cubic Cs₂LiNF₆ (Fm3̄m), at 6 GPa / r2SCANh / volume 13.4 Å³ per atom